{"formula": "diffusion of the pair of substitutional Si and a vacancy on Al sites along the coincidence interface of Al3Sc(111) with Ta-terminated WC-type TaN(0001)", "case": "matched at 1:4 surface cells, rotated by 0°, TaN strained by -1.6% and -1.6%", "xc": "RPBE", "remark": "the same calculation in r2SCAN missed its lab check; an idealized interface", "migration energy along [10-1] [eV]": 1.15, "migration energy along [-12-1] [eV]": 1.15, "lowest activation energy for migration along the boundary minus that in the bulk [eV]": 0.16, "migration barrier in the easiest direction minus the bulk's, plus the segregation energy [eV]": 0.16}
{"formula": "ScAl", "sg": "Pm-3m", "case": "Cd migration by the vacancy mechanism, on Al's site, paired with a vacancy of Al", "xc": "optB86b-vdW on r²SCAN geometries", "remark": "not checked against measurements; the whole cell distorts, so it may depend on the cell's size; an upper bound; activation energies built on it missed their lab check", "migration barrier in all three dimensions [eV]": 2.52, "maximum saddle-point energy of the dopant-moving jumps, with the lowest dopant–vacancy pair as zero [eV]": 2.30}
{"formula": "zinc-blende ZnS", "sg": "F-43m, no. 216", "case": "diffusion of interstitial Au, path: the lowest for long-range travel, charge +1", "xc": "DFT-HSE06", "remark": "not checked against measurements", "activation energy for migration [eV]": 0.71, "ΔVm (> 0 if the migration barrier rises under compression) [Å³]": -5.2, "dE_m/dε for in-plane biaxial strain, (001) plane (ε > 0 in tension, min. over orientations) [meV/%]": 12, "dE_m/dε for in-plane biaxial strain, (001) plane (ε > 0 in tension, max. over orientations) [meV/%]": 24, "minimum strain derivative of the migration barrier over orientations, uniaxial stress along [110] (tensile strain positive) [meV/%]": -36, "maximum strain derivative of the migration barrier over orientations, uniaxial stress along [110] (tensile strain positive) [meV/%]": 48}
{"formula": "C", "sg": "Fd-3m, no. 227", "case": "V(C)-mediated In(C) diffusion, path: the lowest for long-range travel, charge -2", "xc": "DFT-PBEsol", "remark": "depends on the cell's size", "activation energy for migration [eV]": 9.70}